DFT results

Ni5Ru3Si12 [C222] by r2SCAN (remark: doubtful: the cell and its end members may not have kept one structure) -> ΔH_mix relative to Ru2Si3 (P-4c2) and Ni2Si3 (P-4c2) 73.42 meV atom⁻¹